At the LDA level, a sheet of InGaSe2 in P3m1 (1 layer) (remark: doubtful) shows an ionisation energy of 6.01 eV.
At the rev-vdW-DF2 level, a sheet of LiNH2O3 in P21/c, No. 14 (2-layer-thick film) shows an ionisation energy of 5.85 eV.